Compound & Symmetry & System & Functional & Remark & Result \\
\hline
Mn at the Σ3 (112)[1-10] symmetric tilt grain boundary in fcc Rh & - & substituting for Rh, 5.65 solute atoms per nm² & r2SCAN + Landauer transport & this method missed its lab check on pure metals' clean boundaries; the solute hardly binds there; the solute's site lies off the boundary plane; what a magnetic solute adds depends strongly on the functional; may not be converged & specific resistance of one spin channel alone (spin up) 0.966 fΩ m²; specific resistance of one spin channel alone (spin down) 1.45 fΩ m² \\
In-Ga-Zn oxide (amorphous, 2:1:3 metal atomic ratio) & - & O atom (of a hydroxyl; neighbours Ga at 2.00 Å (which has 5 O), Zn at 2.04 Å (4 O), In at 2.35 Å (6 O); H at 0.974 Å; 0.97 Å from the defect) at interstitial H (charge +1; as a hydroxyl; nearest metals Ga at 2.4 Å, In at 2.5 Å, Zn at 2.6 Å, Zn at 2.7 Å and In at 3.2 Å) & r2SCAN with half a core hole & such values missed their lab check; a learned potential made the glass; includes a lasting rearrangement of the glass & shift of the onset of the O K-edge absorption (relative to the same atom without the defect) 1.86 eV; shift of the centroid of the O K-edge absorption (relative to the same atom without the defect) 1.41 eV \\
CdF$_2$ (111) surface & - & reaction Cd(OCH3)* + F* → Cd vacancy + CdF(OCH3)(g) at a top Cd atom (originally bonded to 7 F), 1.50 nm² cell & RPBE//r2SCAN+rVV10 & not checked against measurements; a state may be metastable & desorption energy of the etch product 2.39 eV \\
amorphous indium zinc oxide with an atomic In:Zn ratio of 1:2 & - & mean spectrum of 8 random O atoms, defect-free, quenched sample 6, 1 eV broadening, energy scale calibrated to ZnO's measured peak & LAK with a full core hole on r2SCAN geometries & such values missed their lab check; a learned potential made the glass & onset of the O K-edge absorption (where the cross-section reaches 0.25 Mb) 531.64 eV; centroid of the O K-edge absorption (over 528 to 548 eV) 538.34 eV; peak energy of the O K-edge absorption (1st of 2 peaks) 533.8 eV; peak energy of the O K-edge absorption (2nd of 2 peaks) 537.5 eV \\
(0001) face of wurtzite-structure ZnO after hydroxylation, carrying 5.6 OH bridges per nm² & - & surface Zn atom (bonded to 3 O, and to O of the adsorbate; 1.2 Å below the adsorbate-free surface's top heavy atom) beside the adsorbed product of the step O-InMe(dmp)* + H2O → O-In(OH)(dmp)* + CH4 (earlier: InMe2(dmp) binds at O-H and loses Me as CH4; dmp = 3-dimethylaminopropyl), coverage 0.92 per nm² & r2SCAN ΔSCF on r2SCAN+rVV10 geometries & its lab check passed, but had no case like this; the slab has an unscreened polarization field; the slab's own field lowers the top's lines by roughly 0.2 eV against the substrate's; its calibration, in a metal, may not carry over; the product may have lower forms & core-level Zn 2p3/2 binding energy (from the vacuum level of the adsorbate-free surface, calibrated to one measured line) 1024.13 eV \\
gaseous NbF5(thf) & - & name: pentafluoro(tetrahydrofuran)niobium & G0W0@ωB97X-D3(BJ)//ωB97X-D3(BJ) & not checked against measurements & binding energy of occupied level 25 (counted from the highest, with levels of like energy grouped) 36.0 eV \\
H-terminated 4H-SiC(000$\bar{1}$) (one H per top C) with 12.2 H per nm² replaced by Cl & - & 0.98 nm² cell & r2SCAN+rVV10 & a rebuilt layer, which a real surface needn't reach; from a provisional projection; on the hexagonally stacked one of this polytype's two terraces & mean ICOHP of the intact back bonds to C before the modification (surface Si bonded to 1 Cl of the added atoms) -7.27 eV; mean ICOHP of the intact back bonds to C after the modification (surface Si bonded to 1 Cl of the added atoms) -7.01 eV \\
corundum (Al$_2$O$_3$) & - & Re$_{\mathrm{Al}}$, charge +2, spin 1, about C1 symmetry, nucleus: Al with 6 O at 1.84 to 1.96 Å, 3.33 Å from the atom with the most spin, the lower in axial coupling's size of 2 such & r2SCAN on HSE06 geometries & the isotropic part lacks core polarization & isotropic ²⁷Al hyperfine coupling a 7.62 MHz; axial ²⁷Al hyperfine coupling b (A∥ = a + 2b) 1.02 MHz \\
interstitial H near the interface of Hf$_{0.5}$Zr$_{0.5}$O$_2$/SiO$_2$ on Si(001) & - & 1.3 Å into the amorphous SiO2 from interface 1, the upper (001) face of Si against SiO2, bonded to 1 Si at charge +1, bonded to 1 Si at charge -1 & HSE & one site in one model; its rebonding leaves an atom further out short of a bond & net spin moment (charge state 0) 1 μB; length of the H atom's shortest bond, to Si (charge state 0) 1.477 Å; intrinsic atomic orbital (IAO) charge of the H atom (charge state 0) -0.16 e; largest Hirshfeld spin of one atom, on Si (charge state 0) 0.48 μB \\
Ti$_2$AlN & P6$_3$/mmc & migration of the O interstitial, at the highest saddle for diffusion in three dimensions, O next to 6 Ti, host N displaced off the lattice sites & r²SCAN & - & vibrational energy ħω of O in the fixed host (lowest of three modes) 54 meV; vibrational energy ħω of O in the fixed host (middle of three modes) 58 meV; vibrational energy ħω of O in the fixed host (highest of three modes) 69 meV \\
the reaction AlCl3* → AlCl2* + Cl* on Al-terminated θ-CuAl2(001) precovered with 2.2 hfac per nm² & - & 1.83 nm² cell, hfac: hexafluoroacetylacetonate & harmonic transition-state theory on optB88-vdW//rev-vdW-DF2 & the same calculation in rev-vdW-DF2 missed its lab check on clean surfaces' barriers; the layer rearranges into a lower form than its reference; the surface itself rearranges; counts from the reactant's rearranged layer; the search may have missed a lower arrangement of the layer; may be too fast, as any rise to the separated fragments isn't counted & log10 of the forward rate constant in s⁻¹ (200 °C) 9.8; log10 of the forward rate constant in s⁻¹ (300 °C) 10.3; log10 of the forward rate constant in s⁻¹ (400 °C) 10.7 \\
alpha-quartz GeO2 & P3121 & F on O's site next to Y on Ge's site, charge -2 & r²SCAN & such values missed their lab check & initial-state O 1s binding-energy shift from the perfect crystal (one atom 3.3 Å from the defect's centre) -0.98 eV; initial-state O 1s binding-energy shift from the perfect crystal (one atom 3.4 Å from the defect's centre, the lower in value of 2 sorts there) -1.91 eV; initial-state O 1s binding-energy shift from the perfect crystal (one atom 3.4 Å from the defect's centre, the higher in value of 2 sorts there) -1.78 eV; initial-state O 1s binding-energy shift from the perfect crystal (one atom 3.5 Å from the defect's centre, the 3rd highest in value of 3 sorts there) -1.43 eV; initial-state O 1s binding-energy shift from the perfect crystal (one atom 3.5 Å from the defect's centre, the 2nd highest in value of 3 sorts there) -1.24 eV; initial-state O 1s binding-energy shift from the perfect crystal (one atom 3.5 Å from the defect's centre, the highest in value of 3 sorts there) -1.02 eV \\
bixbyite In$_2$O$_3$ & - & Tc$_{\mathrm{In}}$, charge +3, spin 1/2, on the In site with 6 O at a mean 2.19 Å, about C2 symmetry, nucleus: Tc with 6 O at 1.78 to 2.18 Å, part of the defect and with the most spin & DD-PBE0 on HSE06 geometries & transition-metal guests' couplings missed their lab check; the orbital term is left out, and may be large & axial ⁹⁹Tc hyperfine coupling b (A∥ = a + 2b) -135 MHz \\
O vacancy near the SiO$_2$/polar-Al$_{0.25}$Ga$_{0.75}$N interfaces & - & 1.4 Å into the amorphous SiO2 from interface 2, the N face, (000-1), of Al0.25Ga0.75N against SiO2, at a site bonded to 2 Si, Fermi level at the VBM of Al0.25Ga0.75N, against O2 molecules & HSE & one site in one model; not checked against measurements & formation energy (charge +1) 3.40 eV; formation energy (charge 0) 4.82 eV \\
hydroxylated monoclinic ZrO2(-111), with 4.5 bridging OH per nm², after adsorbing 3.0 HCl per nm² & - & reaction HCl(g) → HCl(surface, split or whole), 1.33 nm² cell & HSE06//r2SCAN+rVV10 & not checked against measurements; a rebuilt layer, which a real surface needn't reach & mean reaction energy (from zero up to this coverage) -1.56 eV; mean reaction energy (from 1.5 per nm² up to this coverage) -1.48 eV \\
gas-phase abstraction Cu(P(CH3)3)Cp + OH → Cu(P(CH2)(CH3)2)Cp + H2O & - & - & ωB97M-V//ωB97X-D3(BJ) & - & Eckart tunneling factor at the highest transition state (100 °C) 1; Eckart tunneling factor at the highest transition state (200 °C) 1; Eckart tunneling factor at the highest transition state (300 °C) 1; Eckart tunneling factor at the highest transition state (400 °C) 1 \\